## Mg3ZnSn2O8 in Imm2, neutral Mg vacancy (6-fold site), 28-atom cell
PBEsol+SOC results
net spin magnetic moment per cell: 2 μB
highest spin magnetic moment among all atomic sites: 0.390 μB
maximum absolute local orbital moment: 0.003 μB

## monoclinic CsFH in C2/m, monoclinic, neutral vacant hydrogen site ($\mathrm{Va_{H}}$), 24-atom supercell
r²SCAN results
net spin magnetic moment per cell: 1 μB
highest spin magnetic moment among all atomic sites: 0.035 μB